DFT results

compound; theory; remark; result
isolated Al adatom on monolayer WSe2 under 3% biaxial tensile strain; r2SCAN+rVV10; may depend on the cell and k-mesh; "minimum adatom–Se distance in the ground-state adsorption geometry 2.70 Å; zad − z_top(clean) at the lowest-energy site 1.79 Å; Bader charge at the lowest-energy site 0.89 e; absolute Hirshfeld spin moment of the adatom at its most stable site 0.01 μB"
single Pb adatom on monolayer MoSe2; r2SCAN+rVV10; -; "nearest Se neighbor distance in the transition-state geometry of the most favorable hop 2.92 Å; saddle-point height over the outermost atom of the clean surface, lowest-energy hopping path 2.43 Å; Bader charge at the transition state for the most favourable hop 0.45 e; adatom local spin magnetic moment, magnitude, by Hirshfeld analysis at the saddle of the minimum-barrier hop 1.04 μB"
lone S adatom on an octahedrally coordinated (1T) PtSe2 monolayer; r2SCAN+rVV10; -; "minimum adatom–Se distance in the ground-state adsorption geometry 2.07 Å; zad − z_top(clean) at the lowest-energy site 1.99 Å; Bader charge at the lowest-energy site -0.37 e; absolute Hirshfeld spin moment of the adatom at its most stable site 0.00 μB"
lone Mo adatom on an octahedrally coordinated (1T) HfSe2 monolayer; r2SCAN+rVV10; -; "minimum adatom–Se distance in the ground-state adsorption geometry 2.44 Å; zad − z_top(clean) at the lowest-energy site 0.65 Å; Bader charge at the lowest-energy site 0.43 e; absolute Hirshfeld spin moment of the adatom at its most stable site 0.00 μB"